First-principles data

r2SCAN+rVV10 gives (0001)-oriented wurtzite GaN between short-circuited silicon-terminated CoSi2(111) electrodes (8-cation-layer film, CaF2-type CoSi2 strained to the film lattice, abrupt monodomain model) (remark: not checked against measurements) a mean cation–anion relative polar displacement along the plane normal in the bulk of 0.64 angstrom.
r2SCAN meta-GGA predicts that H interstitial in low-density amorphous InGaZnO4 (5.24 g/cm³) (168-atom supercell, sample 8) (remark: a learned potential made the glass; not checked against measurements; the RPA puts such levels lower in energy) has a +1/-1 charge-state transition level measured downward from the CBM (each charge at its preferred site, non-hydride configurations excluded at -1) of -0.98 eV and an E_CBM − ε(+1/-1), each charge state in its own ground-state site of -0.75 eV.
DD-PBE0 on HSE06 geometries predicts that interstitial C in carbon (space group Fd-3m) (charge +1, spin 1/2, about D2 symmetry, nucleus: C with 4 C at 1.55 to 1.58 Å, 2.57 Å from the atom with the most spin, mean of 4 alike) has an A_iso(¹³C) of 4.23 MHz, a b(¹³C) (where A∥ = a + 2b) of 0.90 MHz and a Voronoi spin population of the atom of 0.005 electrons.
r2SCAN+rVV10 gives a surface Rh atom (bonded to 9 Rh, and to C and Mo of the adsorbate; 0.2 Å above the adsorbate-free surface's top heavy atom; one of 4 alike) beside reacted Mo(CO)6 (split into C4MoO4 (on Rh) and 2 × CO (on Rh)) on uncovered (111) face of rhodium (adsorption density 1.01 nm⁻²) (remark: other products may be lower) a shortest Rh-Rh bond distance of 2.66 angstrom, a longest Rh–Rh bond length of 2.81 angstrom, a Rh(surface)-C(adsorbate) bond distance of 2.09 angstrom and a Rh(surface)-Mo(adsorbate) bond distance of 3.13 angstrom.
transition-state theory on rev-vdW-DF2//r2SCAN+rVV10 gives the reaction [C4H9S]* + MoCl5 → Cl* + [C4H9S]MoCl4 at a full inhibitor layer of butanethiol (bound by BuSH + OH* → C4H9S* + H2O; 5.7 per nm²), less one molecule per cell, on native oxide of Co metal (wurtzite CoO(0001) model, 5.7 bridging OH groups per nm²) (10 Pa gas pressure, 1.40 nm² cell) (remark: not checked against measurements; from a constrained structure, not a true saddle; in the adsorbed product the ligand only bridges to the surface; its electronic state is in doubt; other bonds change too; the adsorbed precursor is ionized, so this holds only at about one per cell; the top may be a constrained point on the way into the layer; this method nearly closes the oxide's gap; with estimated vibrations) a log10 of the site-normalised net rate (s⁻¹) at 250 °C, parallel reactions not considered of -6.0, a log10 of the site-normalised net rate (s⁻¹) at 400 °C, parallel reactions not considered of -4.8 and a log10 of the site-normalised net rate (s⁻¹) at 550 °C, parallel reactions not considered of -3.9.
r2SCAN meta-GGA predicts that an O atom (bonded to 3 In and 1 Zn; 3.53 Å from the defect) at interstitial H (charge +1; as a hydroxyl; nearest metals Zn at 2.3 Å, In at 2.6 Å, In at 2.6 Å, Zn at 2.6 Å and In at 2.9 Å) in amorphous In-Zn-O with In:Zn = 2:1 (remark: not checked against measurements; a learned potential made the glass; without the cell's charged background, about 0.2 eV higher per unit of positive charge; with the core hole its sign may differ) has an O 1s XPS binding energy shift (initial-state approximation) referenced to the mean of all O sites in the defect-free film of 0.46 eV and a ΔE_B(O 1s, initial state) with respect to the same site in the defect-free cell of 0.15 eV.
rev-vdW-DF2 gives the band of the symmetric Mo-O stretch of O bonded to Mo (one mode per cell) at the reacting site after the step Ge-H* + MoO2Cl2 → Ge-MoO2Cl* + HCl on H-saturated Ge(100)-2×1 (two H per dimer, one on each Ge) (1.3 nm² supercell) (remark: the product may have lower forms) a harmonic frequency of 974 1/cm.
HSE06 on r2SCAN geometries predicts that an H atom (of a hydroxyl; nearest O at 0.969 and 2.12 Å; its O has Zn at 2.07 Å (which has 4 O), In at 2.22 Å (5 O), In at 2.32 Å (6 O)) at interstitial H (charge -1; as a hydroxyl; nearest metals Zn at 2.4 Å, Zn at 2.5 Å, In at 2.8 Å, In at 2.9 Å and In at 2.9 Å) in amorphous oxide with a metal composition of In:Ga:Zn = 2:2:1 (remark: such values missed their lab check, which had only other elements; a learned potential made the glass; metals trap two of the electrons, and in HSE06 such forms are almost never as stable as charge +1; includes a lasting rearrangement of the glass) has a ²H QCC (C_Q) of 0.288 MHz and a quadrupolar asymmetry parameter η_Q of 0.05.
r2SCAN meta-GGA gives an In atom (bonded to 5 O at 2.06 to 2.41 Å) in amorphous oxide with a metal composition of In:Ga:Zn = 10:1:1 (melt-quench model no. 2, without defects) (remark: such values missed their lab check, which had only other elements; a learned potential made the glass) a nuclear quadrupole interaction constant C_Q(¹¹⁵In) of 171 MHz and a quadrupolar asymmetry parameter η_Q of 0.82.
rev-vdW-DF2 on r2SCAN+rVV10 geometries predicts that isolated Y atom on defective free-standing ML 1H-MoS2 (one V_S, upper S sublayer) (remark: not checked against measurements) has a penetration barrier from above, relative to the landing site of 6.83 eV and an activation energy for passing through the sheet from below, starting from the landing site of 4.37 eV.
DLPNO-CCSD(T)/CBS//B3LYP-D4 plus ωB97M-V/SMD solvation gives the aqueous cleavage of the Si-Sb bond of SiH2(OH)-SbH2 (a cluster model of antimony-doped silicon) by water (3 additional explicit water molecules, pure water, direct pathway without an adduct) (remark: this method missed its lab check; the change with temperature is unreliable) a per-bond log10 TST rate (rate in s⁻¹) in water alone at T = 80 °C of 1.4 and a per-bond log10 TST rate (rate in s⁻¹) in water alone at T = 160 °C of 2.2.
ωB97M-V//ωB97X-D3(BJ) gives the unimolecular decomposition of BFBr2(g) to BBr2(g) and F(g) (remark: not checked against measurements) a bond dissociation energy at 0 K of 7.11 eV.
harmonic transition-state theory on RPBE//rev-vdW-DF2 gives CH3CH(ads) → CH3C(ads) + H(ads) on CoAl(110) with mixed Al/Co termination a 200 °C forward rate constant, log10(k/s⁻¹) of 12.9, a 300 °C forward rate constant, log10(k/s⁻¹) of 12.9, a 400 °C forward rate constant, log10(k/s⁻¹) of 12.9 and a log10 k_b (s⁻¹ per site, unit coverages) at 300 °C of 5.5.
rev-vdW-DF2 gives HCO_ad → CO_ad + H_ad on RhSi(011) (MnP-type, Si-terminated, axes b < a < c) (remark: this method missed its lab check) a transition-state energy relative to the adsorbed reactant of 0.78 eV.
HSE06-D3(BJ)//r2SCAN+rVV10 gives triethylaluminium adsorbed on a full inhibitor layer of (dimethylamino)trimethylsilane (bound by SiMe3(NMe2) + H* → SiC3H9* + C2H7N; 2.8 per nm²) on amorphous SiO2 surface bearing 4.1 OH groups per nm² (1.45 nm² surface unit cell) (remark: not checked against measurements; one patch of a glass that a learned potential made; the slab has a lower form) an adsorption energy of the intact molecule, negative when bound of -0.75 eV.
PBEsol on rescaled r2SCAN geometries gives F trapped at a vacancy of Si in TiSi2 (space group Fddd) (F next to 2 Ti and 1 Si, including the vacancy's formation, F taken from F2 gas, removed Si referred to the pure element) (remark: not checked against measurements) a solution energy E_sol excluding zero-point energy of -0.10 eV and an energy of solution corrected for zero-point vibrations using r2SCAN frequencies of -0.09 eV.
rev-vdW-DF2 gives CH3CHCH2 adsorbed on the Mo/N-terminated (001) surface of β-Mo2N (remark: this method missed its lab check) an adsorption energy, with more negative values meaning stronger binding of -1.52 eV and an E_form using CH4 gas and H2 gas as references of 1.31 eV.
DD-RSH-CAM predicts that a La dopant on a Ge site in cristobalite-like germanium(IV) selenide (space group I-42d) (remark: a charge may not be stable; this method missed its lab check on levels) has a zero-phonon line for electron capture in charge state 0 of 1.85 eV, a lattice relaxation energy for electron capture by the 0 charge state of 0.87 eV, an average phonon energy ⟨ħω⟩ for electron trapping at a defect of charge 0 of 17 meV, a lower bound on the Huang–Rhys factor S for electron capture in charge state 0 of 51.7, a classical barrier for nonradiative electron capture in the 0 charge state of 0.27 eV and an emission peak energy for radiative electron capture in charge state 0 of 0.98 eV.
harmonic transition-state theory on r2SCAN+rVV10//rev-vdW-DF2 gives the dissociation of BH2N(C(CH3)(NCH3))(CH3)* into Me-amd* and BH2* on Ru(10-11) (Me-amd: N,N'-dimethylacetamidinate) (remark: the same calculation in rev-vdW-DF2 missed its lab check on barriers) a 200 °C forward rate constant, log10(k/s⁻¹) of 1.9, a 300 °C forward rate constant, log10(k/s⁻¹) of 4.0, a 400 °C forward rate constant, log10(k/s⁻¹) of 5.4, a log10 k_b (s⁻¹ per site, unit coverages) at 300 °C of 1.6 and a log10 of the reaction probability per gas-surface collision at 300 °C of 0.0.
r2SCAN+rVV10 predicts that an isolated slab with 8 metal-atom layers built from bulk ferroelectric Pca21 Hf0.5Zr0.5O2 in the (101) orientation (polar axis: c, ordering: alternate Hf/Zr planes, surface substitution: O → 2 F, count on each face: 1 per 37 Å² cell) (remark: not checked against measurements; it may have no barrier to the lower form; only metastable) has a vacuum level step across the film (positive-polarization side minus negative-polarization side) of -1.85 eV and an ionisation energy minus that of the adsorbate-free film (taken from the bulk valence band edge, mean of both sides) of 1.77 eV.
PBEsol ΔSCF on r2SCAN+rVV10 geometries gives an O atom (in a molecule with no bond to the surface; bonded to C; accepting an H bond from O) of intact adsorbed CF3COOH on amorphous Al2O3 bearing 7.2 OH groups per square nanometer (adsorption density 0.90 nm⁻²) (remark: its lab check passed, but had no case like this; one small patch, and a learned potential made the glass; the surface is metastable, as it has a lower form; at best metastable, as a reacted form is lower) an O 1s core ionization energy (relative to the vacuum level of the surface with no adsorbate, calibrated using one experimental peak) of 537.72 eV and a XPS chemical shift of O 1s from the substrate component of 1.68 eV.
ωB97M-V/SMD//B3LYP-D4 predicts that aqueous H2O2 oxidation of the Ge–H bond in the SiGe model cluster Ge(SiH3)(OH)2–H (concerted oxidation with 3 additional explicit waters, etchant concentration 1 mol L⁻¹) (remark: this method missed its lab check; probably too high, as this functional overestimates saddles with a long O-O bond) has a relative Gibbs free energy of the TS (separated reactants = 0, 25 °C, forms Ge-O and H-O, breaks Ge-H and O-O, transfers 4 H) of 162.2 kJ/mol.
r2SCAN meta-GGA gives an O atom (bonded to 2 In and 2 Zn; 3.22 Å from the defect) at interstitial H (charge -1; as H on metal; nearest metals In at 1.8 Å, In at 2.3 Å, Zn at 2.4 Å, Zn at 3.0 Å and Zn at 3.1 Å) in amorphous oxide with a metal composition of In:Ga:Zn = 2:1:1 (remark: not checked against measurements; a learned potential made the glass; usually not the lowest form at this charge; without the cell's charged background, about 0.2 eV higher per unit of positive charge; with the core hole its sign may differ) an O 1s XPS binding energy shift (initial-state approximation) referenced to the mean of all O sites in the defect-free film of 0.23 eV and a ΔE_B(O 1s, initial state) with respect to the same site in the defect-free cell of 0.14 eV.
ωB97M-V//ωB97X-D3(BJ) predicts that gaseous Cu(OH)(dmap) (name: (1-dimethylamino-2-propoxo)(hydroxo)copper) (remark: a ground state's spin is unsure; the ion is at best metastable) has an energy change of the cation on relaxation from the neutral geometry of -0.22 eV.
ωB97M-V//PBE0-D3(BJ) predicts that the gas-phase reaction SeH(OiPr) → SeH2 + Me2CO (remark: not checked against measurements) has a reaction enthalpy at 298 K of -55.7 kJ/mol, a ΔG_r at 298 K and 1 bar of -104 kJ/mol, a ΔG_r at 500 K and 1 bar of -136 kJ/mol and a ΔG_r at 700 K and 1 bar of -167 kJ/mol.
B3LYP-D4/C-PCM gives the aqueous cleavage of the Si-O bond of SiF3-OSi(OH)2F (a cluster model of SiO2) by water (3 further explicit waters, in pure water, associative path) (remark: this method missed its lab check) a ΔG at 25 °C from the lower to the upper of the two points defining the ωB97M-V barrier of 28.6 kJ/mol.
LAK on r2SCAN geometries gives an O atom (bonded to 1 Ga and 3 Zn; 2.85 Å from the defect) (the lower in coupling of 2 such) at an O vacancy holding two H (charge +2; as one H on metal and a hydroxyl; the missing O was bonded to 2 Ga and 1 Zn; nearest metals Ga at 1.8 Å, Ga at 1.9 Å, Zn at 2.3 Å, Zn at 2.7 Å and Zn at 3.6 Å) in amorphous Ga-Zn-O with Ga:Zn = 1:2 (remark: such values missed their lab check; a learned potential made the glass) a ¹⁷O quadrupolar coupling constant C_Q of -2.53 MHz.
optB86b-vdW predicts that a 6-layer stack of InSe in AbbA BccB AbbA BccB AbbA BccB stacking (registry given bottom first, anions in caps) (remark: not checked against measurements) has an in-plane lattice constant held at the single-layer value of 4.022 angstrom, an interlayer binding energy E_b per interface of 18.84 meV/Å^2, a potential step (top vacuum minus bottom vacuum) of -8.0 mV and a 2D sheet polarization normal to the plane (positive toward the top) of -0.071 pC/m.
B2GP-PLYP-D3(BJ)//ωB97X-D3(BJ) gives gaseous InH3(C2H4) (name: (ethylene)trihydridoindium) (remark: not checked against measurements) an ionisation energy (vertical) of 9.92 eV, an adiabatic ionization energy (rearranged cation) of 7.45 eV, an EA_adiab of 0.43 eV and a VDE (anion) of 1.67 eV.
r2SCAN meta-GGA gives an O atom (bonded to 1 In and 3 Zn; 3.46 Å from the defect) at an O vacancy holding one H (charge +1; as H on metal; the missing O was bonded to 4 Zn; nearest metals Zn at 2.0 Å, Zn at 2.1 Å, Zn at 2.2 Å, Zn at 2.6 Å and Zn at 3.6 Å) in amorphous In-Zn oxide (In:Zn = 1:5) (remark: not checked against measurements; a learned potential made the glass; includes a lasting rearrangement of the glass; without the cell's charged background, about 0.2 eV higher per unit of positive charge; with the core hole its sign may differ) an O 1s XPS binding energy shift (initial-state approximation) referenced to the mean of all O sites in the defect-free film of -0.41 eV and a ΔE_B(O 1s, initial state) with respect to the same site in the defect-free cell of 0.14 eV.
binary-encounter-Bethe (BEB) theory on Hartree-Fock orbitals with an ωB97M-V threshold predicts that gaseous RhCp(C4H6) (name: (butadiene)(cyclopentadienyl)rhodium) (remark: not checked against measurements; Hartree-Fock's electronic state may differ from DFT's) has a 8 eV total electron ionisation (EI) cross-section of 0.189 Å², a 10 eV total electron ionisation (EI) cross-section of 0.961 Å², a 12 eV total electron ionisation (EI) cross-section of 2.17 Å², a 15 eV total electron ionisation (EI) cross-section of 4.69 Å², a 20 eV total electron ionisation (EI) cross-section of 9.86 Å² and a 30 eV total electron ionisation (EI) cross-section of 17.6 Å².
CCSD(T)//ωB97X-D3(BJ) gives TaI5 + Al(CH3)2Cl → TaClI4 + Al(CH3)2I (gas-phase ligand exchange) (remark: not checked against measurements) an enthalpy of reaction at 298 K of 2.0 kJ/mol.